Calculated properties

Within DFT (r2SCAN), HgGeBi2 in I-42d is found to have a density of 8.176 g/cm³, a mean NN distance of 2.804 Å, an a-axis length of 6.640 Å, a lattice constant c of 12.74 Å and an average nearest-neighbor distance around Bi (CN = 4) of 2.838 Å.
RuCo3Y2Si2Ge2 in Pm (superlattice, 2/2 stacking) was studied in DFT (PBEsol), where its density equals 7.129 g/cm³, its mean NN distance equals 2.437 Å, its a-axis length equals 7.920 Å, its lattice parameter b equals 3.953 Å, its lattice constant c equals 9.778 Å and its β angle of the conventional unit cell equals 90.06 degrees.
Within DFT (r2SCAN), MoPt2Pd2 in C2/m is found to have a density of 15.44 g/cm³, a mean NN distance of 2.722 Å, an a-axis length of 8.757 Å, a lattice parameter b of 3.886 Å, a lattice constant c of 6.181 Å and a β angle of the conventional unit cell of 134.4 degrees.
Within DFT (r2SCAN), CoGe in Pnma is found to have a density of 8.514 g/cm³, a mean NN distance of 2.325 Å, an a-axis length of 5.351 Å, a lattice parameter b of 3.149 Å, a lattice constant c of 6.091 Å and an average nearest-neighbor distance around Co (CN = 10) of 2.562 Å. Experimentally, CoGe (Ni3Sn4 type, C2/m) has a density of 8.24 g/cm³ (pycnometric).
Cr4BC in P4/nbm (superlattice, 1/1 stacking) was studied in DFT (r2SCAN), where its density equals 7.098 g/cm³, its mean NN distance equals 2.140 Å, its a-axis length equals 5.033 Å, its lattice constant c equals 4.263 Å, its average nearest-neighbor distance around B (CN = 10) equals 2.158 Å and its average nearest-neighbor distance around C (CN = 10) equals 2.142 Å.
HfNbCSe in P-6m2 was studied in DFT (r2SCAN), where its density equals 9.866 g/cm³, its mean NN distance equals 2.381 Å, its a-axis length equals 3.415 Å, its lattice constant c equals 12.08 Å and its average nearest-neighbor distance around Se (CN = 6) equals 2.748 Å.
FeRh3 in P63/mmc was studied in DFT (PBEsol), where its density equals 11.58 g/cm³, its mean NN distance equals 2.617 Å, its a-axis length equals 5.325 Å, its lattice constant c equals 4.258 Å and its average nearest-neighbor distance around Fe (CN = 12) equals 2.639 Å.
Within hybrid DFT (HSE06), AgRbC2 in P42/mmc is found to have a density of 3.182 g/cm³, a mean NN distance of 1.971 Å, an a-axis length of 5.273 Å, a lattice constant c of 8.157 Å and an average nearest-neighbor distance around Ag (CN = 2) of 2.018 Å.
RhW in Pmma was studied in DFT (r2SCAN), where its density equals 16.21 g/cm³, its mean NN distance equals 2.709 Å, its a-axis length equals 4.432 Å, its lattice parameter b equals 2.746 Å, its lattice constant c equals 4.826 Å and its average nearest-neighbor distance around Rh (CN = 12) equals 2.750 Å.
Cu2PrLaO6 in R32 (superlattice, 1/1 stacking) was studied in DFT (PBEsol), where its density equals 7.460 g/cm³, its mean NN distance equals 2.030 Å, its a-axis length equals 5.483 Å, its lattice constant c equals 12.90 Å, its average nearest-neighbor distance around La (CN = 9) equals 2.605 Å and its average nearest-neighbor distance around Pr (CN = 9) equals 2.547 Å.
Within DFT (PBEsol), ZnMgSi in P42/mmc (superlattice, 1/1 stacking) is found to have a density of 3.486 g/cm³, a mean NN distance of 2.632 Å, an a-axis length of 4.252 Å, a lattice constant c of 6.207 Å, an average nearest-neighbor distance around Mg (CN = 4) of 2.632 Å and an average nearest-neighbor distance around Zn (CN = 4) of 2.632 Å.
Within DFT (r2SCAN), ordered Hf0.5Zr0.5NiSiGe in Pm (superlattice, 2/2 stacking) is found to have a density of 7.901 g/cm³, a mean NN distance of 2.494 Å, an a-axis length of 7.473 Å, a lattice parameter b of 3.729 Å, a lattice constant c of 8.878 Å and a β angle of the conventional unit cell of 90.01 degrees.
CoNiFeCu in Pmn21 (2 + 2 superlattice) was studied in DFT (PBEsol), where its density equals 9.101 g/cm³, its mean NN distance equals 2.448 Å, its a-axis length equals 8.045 Å, its lattice parameter b equals 5.001 Å, its lattice constant c equals 4.300 Å and its average nearest-neighbor distance around Cu (CN = 12) equals 2.483 Å.
Within DFT (r2SCAN), AuAgPt6 in P4/mmm (superlattice, 3/3 stacking) is found to have a density of 19.45 g/cm³, a mean NN distance of 2.808 Å, an a-axis length of 3.981 Å, a lattice constant c of 23.85 Å, an average nearest-neighbor distance around Ag (CN = 12) of 2.809 Å and an average nearest-neighbor distance around Au (CN = 12) of 2.818 Å.
Within DFT (r2SCAN), Cs6TeSe5 in P31m is found to have a density of 3.908 g/cm³, a mean NN distance of 3.076 Å, an a-axis length of 10.00 Å, a lattice constant c of 6.471 Å and an average nearest-neighbor distance around Cs (CN = 6) of 3.731 Å.
Mg2CdTi in P4/mmm was studied in DFT (PBEsol), where its density equals 4.513 g/cm³, its mean NN distance equals 2.970 Å, its a-axis length equals 4.200 Å, its lattice constant c equals 4.358 Å and its average nearest-neighbor distance around Cd (CN = 12) equals 3.007 Å.
MnFe in Cmcm was studied in DFT (r2SCAN), where its density equals 9.016 g/cm³, its mean NN distance equals 2.324 Å, its a-axis length equals 2.437 Å, its lattice parameter b equals 17.43 Å, its lattice constant c equals 3.844 Å and its average nearest-neighbor distance around Fe (CN = 11) equals 2.409 Å.
Within DFT (r2SCAN), TiCu5 in Cmmm is found to have a density of 8.194 g/cm³, a mean NN distance of 2.538 Å, an a-axis length of 3.770 Å, a lattice parameter b of 10.85 Å, a lattice constant c of 3.624 Å and an average nearest-neighbor distance around Cu (CN = 12) of 2.593 Å.
Within DFT (PBEsol), NiLi4 in I4/mmm is found to have a density of 1.898 g/cm³, a mean NN distance of 2.571 Å, an a-axis length of 2.647 Å, a lattice constant c of 21.60 Å and an average nearest-neighbor distance around Li (CN = 12) of 2.853 Å.
Within DFT (r2SCAN), ordered Zn0.5Cd0.5CN2 in R-3m (superlattice, 2/2 stacking) is found to have a density of 4.483 g/cm³, a mean NN distance of 1.492 Å, an a-axis length of 3.390 Å, a lattice constant c of 57.56 Å, an average nearest-neighbor distance around Cd (CN = 6) of 2.336 Å and an average nearest-neighbor distance around Zn (CN = 6) of 2.228 Å.
Within r2SCAN+rVV10, MoSnTa2S6Se2 in Pm (superlattice, 1/1 stacking) is found to have a density of 6.115 g/cm³, a mean NN distance of 2.480 Å, an a-axis length of 5.929 Å, a lattice parameter b of 3.406 Å, a lattice constant c of 12.46 Å and a β angle of the conventional unit cell of 90.42 degrees.
Ta2GdLaO8 in P2 (superlattice, 1/1 stacking) was studied in DFT (PBEsol), where its density equals 8.359 g/cm³, its mean NN distance equals 1.996 Å, its a-axis length equals 5.225 Å, its lattice parameter b equals 5.575 Å, its lattice constant c equals 5.401 Å and its β angle of the conventional unit cell equals 97.05 degrees.
ordered LiTa0.5Nb0.5O2 in P-6m2 (superlattice, 1/1 stacking) was studied in DFT (r2SCAN), where its density equals 7.686 g/cm³, its mean NN distance equals 2.115 Å, its a-axis length equals 2.898 Å, its lattice constant c equals 10.45 Å, its average nearest-neighbor distance around Nb (CN = 6) equals 2.135 Å and its average nearest-neighbor distance around Ta (CN = 6) equals 2.142 Å.
Co4Si in I4/m was studied in DFT (PBEsol), where its density equals 8.544 g/cm³, its mean NN distance equals 2.406 Å, its a-axis length equals 5.429 Å, its lattice constant c equals 3.479 Å and its average nearest-neighbor distance around Co (CN = 12) equals 2.438 Å.